Computed values

Crystal & Symmetry & Case & Method & Remark & Result \\
\hline
Zn$_{2}$InAl$_{2}$ & I4/mmm, #139 & (1 0 0) face, film 9.9 angstroms in thickness & DFT-HSE06 & doubtful & density of states within about 0.2 eV of the Fermi energy 0.328 states/eV per atom \\
RuIrCu & P4/nmm, #129 & (1 0 1) face, film 10.4 angstroms in thickness & DFT-PBEsol & - & γ$_{surf}$ 2.87 J/m^2 \\